{"formula": "hexagonal CaAg₅", "sg": "P6/mmm", "xc": "PET-OMAD-S (machine-learned potential)", "remark": "without LO-TO splitting", "highest zone-center phonon frequency [cm⁻¹]": 219}
{"formula": "MgZnHg4Se4Te2", "sg": "Cm", "case": "at 8 GPa", "xc": "PET-MAD-S 1.6 (machine-learned potential)", "remark": "without LO-TO splitting", "highest zone-center phonon frequency [cm⁻¹]": 358}
{"formula": "Sr2Ni2Ru2Si3Ge", "sg": "C2", "case": "+0.75% biaxial strain in the (001) plane", "xc": "DFT-r2SCAN", "remark": "without LO-TO splitting", "highest zone-center phonon frequency [cm⁻¹]": 414}
{"formula": "monoclinic SrZnSb", "sg": "C2/m", "xc": "DFT (LDA)", "remark": "without LO-TO splitting", "highest zone-center phonon frequency [cm⁻¹]": 207}